Computed values

Compound  Functional  Remark  Log10 of the compensating charge per cm³
WS2 grown in a hydrogen ambient (10^−3.5 bar, 600 °C, anion share 0.3) with Ta at a doping level of 10^19.3 cm⁻³ and given a post-growth anneal at 425 °C  VASP (PBEsol with hybrid band edges)  hydrogen from H2 or its compound with the anion, whichever gives it the lower chemical potential; an upper limit  12